Calculated properties

We ran DD-PBE0 on HSE06 geometries on an iridium dopant on a hafnium site in baddeleyite-type hafnium oxide (charge -2, spin 1/2, about C1 symmetry, nucleus: Ir with 4 O at 1.93 to 2.08 Å and 1 Hf at 2.85 Å, part of the defect and with the most spin) (remark: this charge is never the stable one) and found that its N↑ − N↓ in the atom's Voronoi cell is 0.822 electrons.

When a ruthenium dopant on a silicon site in 4H-silicon carbide (P63mc, #186) (4H polytype, charge +1, spin 1/2, on the hexagonal site of Si, about C1 symmetry, nucleus: Si with 4 C at 1.87 to 1.90 Å, 3.11 Å from the atom with the most spin) is calculated with PBEsol on HSE06 geometries (remark: sensitive to the k-mesh), the N↑ − N↓ in the atom's Voronoi cell is 0.014 electrons.